DFT results

## bare W(110), reaction HfCp(NMe2)3 → C11H22HfN3* + H* (by C-H scission; HfCp(NMe2)3 = (cyclopentadienyl)tris(dimethylamido)hafnium) at a full inhibitor layer of methanethiol (bound by MeSH → CH3S* + ½ H2; 8.1 per nm²), 1.48 nm² cell, gas at 10 Pa
transition-state theory on optB88-vdW//r2SCAN+rVV10 results
remark: not checked against measurements; a product has no bond to the surface, and might desorb; with estimated vibrations
log10 of the site-normalized net reaction rate in s⁻¹ at 150 °C, with competing channels neglected: -41.2
log10 of the site-normalized net reaction rate in s⁻¹ at 250 °C, with competing channels neglected: -34.7
log10 of the site-normalized net reaction rate in s⁻¹ at 350 °C, with competing channels neglected: -30.3

## bare Ru(0001), reaction SiMe3Cl → C3H8ClSi* + H* (by C-H scission; SiMe3Cl = chlorotrimethylsilane), 1.01 nm² cell, gas at 10 Pa
transition-state theory on r2SCAN+rVV10 results
remark: this method missed its lab check on sticking probabilities; assumes that the H is carried off
log10 of the site-normalized net reaction rate in s⁻¹ at 150 °C, with competing channels neglected: 4.4
log10 of the site-normalized net reaction rate in s⁻¹ at 250 °C, with competing channels neglected: 4.1
log10 of the site-normalized net reaction rate in s⁻¹ at 350 °C, with competing channels neglected: 3.7
log10 of the site-normalized net reaction rate in s⁻¹ at 450 °C, with competing channels neglected: 3.4

## amorphous SiO2 with 4.1 OH per nm², reaction O-H* + MoO2Cl2 → O-MoO2Cl* + HCl at a full inhibitor layer of acetic acid (bound by AcOH + OH* → C2H3O2* + H2O; 3.4 per nm²), less one molecule per cell,, 1.45 nm² cell, gas at 10 Pa
transition-state theory on r2SCAN+rVV10 results
remark: not checked against measurements; an unconfirmed saddle; one patch of a glass that a learned potential made; the separated products may be too high; the slab has a lower form; with estimated vibrations
log10 of the site-normalized net reaction rate in s⁻¹ at 250 °C, with competing channels neglected: 0.7
log10 of the site-normalized net reaction rate in s⁻¹ at 400 °C, with competing channels neglected: 0.4
log10 of the site-normalized net reaction rate in s⁻¹ at 550 °C, with competing channels neglected: 0.3

## amorphous Si3N4 surface with 4.3 NH2 nm⁻² and 4.3 NH nm⁻², reaction CH3O3S* + H* → MeSO3H at a full inhibitor layer of methanesulfonic acid (bound by MeSO3H + NH2* → CH3SO3* + NH3; 3.4 per nm²), 1.16 nm² supercell
transition-state theory on optB88-vdW//r2SCAN+rVV10 results
remark: r2SCAN+rVV10 missed its lab check on layers' densities and losses; a lower path may exist; its edge-sharing tetrahedra may be unusually reactive; one patch of a glass that a learned potential made; the loss may only thin the layer; the slab has a lower form
log10 of the site-normalized net reaction rate in s⁻¹ at 150 °C, with competing channels neglected: -31.0
log10 of the site-normalized net reaction rate in s⁻¹ at 250 °C, with competing channels neglected: -21.6
log10 of the site-normalized net reaction rate in s⁻¹ at 350 °C, with competing channels neglected: -15.2
log10 of the site-normalized net reaction rate in s⁻¹ at 450 °C, with competing channels neglected: -10.6

## clean TiN(100), reaction acetone → C3H5O* + H* (by C-H scission, with the H going to the surface's N), 10 Pa gas pressure, 1.16 nm² cell
transition-state theory on optB88-vdW//r2SCAN+rVV10 results
remark: r2SCAN+rVV10 missed its lab check on sticking probabilities; its electronic state is in doubt; the product can fall back, so it assumes a further step that takes 1 s; with estimated vibrations
log10 of the site-normalized net reaction rate in s⁻¹ at 150 °C, with competing channels neglected: -5.5
log10 of the site-normalized net reaction rate in s⁻¹ at 250 °C, with competing channels neglected: -7.1
log10 of the site-normalized net reaction rate in s⁻¹ at 350 °C, with competing channels neglected: -8.1
log10 of the site-normalized net reaction rate in s⁻¹ at 450 °C, with competing channels neglected: -8.9

## a-HfO2 with an OH site density of 6.7 sites/nm², reaction O-[C4H12NSi]* + Hf(NEtMe)4 → O-Hf(NEtMe)3* + [C4H12NSi]NEtMe (Hf(NEtMe)4 = tetrakis(ethylmethylamido)hafnium) at a full inhibitor layer of bis(dimethylamino)dimethylsilane (bound by SiMe2(NMe2)2 + H* → SiC4H12N* + C2H7N; 1.7 per nm²), 10 Pa gas pressure, 1.19 nm² cell
transition-state theory on rev-vdW-DF2//r2SCAN+rVV10 results
remark: not checked against measurements; a higher saddle may lie on the way; from a constrained structure, not a true saddle; one patch of a glass that a learned potential made; other bonds change too; the true top may be higher; with estimated vibrations
log10 of the site-normalized net reaction rate in s⁻¹ at 150 °C, with competing channels neglected: -19.0
log10 of the site-normalized net reaction rate in s⁻¹ at 250 °C, with competing channels neglected: -16.5
log10 of the site-normalized net reaction rate in s⁻¹ at 350 °C, with competing channels neglected: -14.7

## a-Al2O3 with an OH site density of 7.2 sites/nm², reaction Si(nBu)(OH)3 → C4H11O3Si* + H* (by O-H scission; Si(nBu)(OH)3 = butyltrihydroxysilane), 10 Pa gas pressure, 1.11 nm² cell
transition-state theory on r2SCAN+rVV10 results
remark: this method missed its lab check on sticking probabilities; crowded by its periodic images; one patch of a glass that a learned potential made; the product can fall back, so it assumes a further step that takes 1 s; the slab has a lower form
log10 of the site-normalized net reaction rate in s⁻¹ at 150 °C, with competing channels neglected: -5.3
log10 of the site-normalized net reaction rate in s⁻¹ at 250 °C, with competing channels neglected: -4.3
log10 of the site-normalized net reaction rate in s⁻¹ at 350 °C, with competing channels neglected: -4.7
log10 of the site-normalized net reaction rate in s⁻¹ at 450 °C, with competing channels neglected: -6.3